Simulation summary

| Crystal | Case | Functional | Largest force drawing AlBr back toward the surface [eV/Å] | Vertical displacement of AlBr at maximum force [Å] | Polar emission angle of AlBr on clearing the surface [deg] | Lateral kinetic energy of AlBr as it clears the surface [eV] | Kinetic part of the AlBr rovibrational energy at escape [eV] | Substrate kinetic energy as AlBr escapes from the surface [eV] |
|---|---|---|---|---|---|---|---|---|
| surface obtained by adding 6.7 Br atoms per nm² to bare Al(110) | recoil ejection of AlBr from the surface, kick along the outward normal to the group AlBr as a whole with ligands that it shared with its neighbours, which has 7 Al-Al, 1 Al-Br and 1 Br-Al bonds to the surface and whose Al lies 2.24 Å below the highest atom, 0.90 nm² cell at 0 K, one trajectory after a recoil of 3.651 eV | r2SCAN molecular dynamics | 2.31 | 0.650 | 16 | 0.03 | 0.02 | 0.44 |